First-principles data

- Rb3La3S3Te2Se [Cm]: DFT-PBEsol (remark: without LO-TO splitting) highest Γ-point phonon frequency 212 cm-1
- CaO2 [Immm]: RPA@r2SCAN heat of formation -2.20 eV/atom [experiment: CaO2 (tetragonal, I4/mmm): formation enthalpy = -659 kJ/mol]
- Y2SiS [R-3m]: DFT-PBEsol volumetric mass density 4.436 g/cc, mean NN distance 2.811 Å, a-axis length 3.956 Å, lattice parameter c 19.72 Å, ⟨dNN⟩ (Si site, 6-fold coordination) 2.819 Å
- Ba2LuNbO6 [Fm-3m]: BEEF-vdW theoretical smallest direct gap 3.088 eV
- VPb2Cl6 [C2/m]: r2SCAN+rVV10 electron band mass 0.98 m₀
- orthorhombic NiCuAl [Cmcm]: DFT (r2SCAN) maximum first-shell bond length around nickel 3.066 Å
- double perovskite Sr2AlTaO6 [Fm-3m], at 4 GPa: DFT (r2SCAN) mean atomic volume 11.6 Å3/atom
- orthorhombic BaCaBeSb2 [Cmc21], under 1 GPa pressure: DFT (r2SCAN) theoretical smallest direct gap 0.575 eV
- hexagonal AuZn5 [P-62m], under 5 GPa pressure: TM theoretical band gap Eg 0.00 eV
- monoclinic Cd3In2GaSb3S3 [Cm]: BEEF-vdW (remark: doubtful: it includes the strain energy of another functional's geometry) heat of formation -0.36 eV/atom
- NaH3N3C3O3Cl [R3m]: DFT-PBEsol minimum optical phonon frequency ω_min at the Γ point (imaginary modes negative) 54.55 cm-1, average electronic part of the relative permittivity 2.347, long-wavelength refractive index n∞ averaged over polarisation directions 1.532, optical anisotropy Δn (ne − no) -0.251
- rhombohedral Li4CaSb2 [R-3m]: DFT-PBEsol mean atomic volume 21.2 Å3/atom
- tetragonal BeSe [P42/mnm]: PET-OMat-S (machine-learned potential) average κL at 300 K 37.91 W/(m·K), lattice thermal conductivity κ⊥ (normal to c) at 300 K 29.93 W/(m·K), lattice thermal conductivity parallel to c (300 K) 53.86 W/(m·K), Tr(κL)/3 at 300 K with zero isotopic mass variance 50.42 W/(m·K)
- orthorhombic Cu2GeS3 [Imm2], uniaxial [001] strain of +2.4%: DFT (r2SCAN) (remark: without LO-TO splitting) highest Γ-point phonon frequency 396 cm-1
- orthorhombic Be4TeO3 [Amm2]: mBJ electron band mass 0.31 m₀
- L12 CrPt3 [Pm-3m], -0.75% biaxial strain in the (001) plane: BEEF-vdW minimum optical phonon frequency ω_min at the Γ point (imaginary modes negative) 111.2 cm-1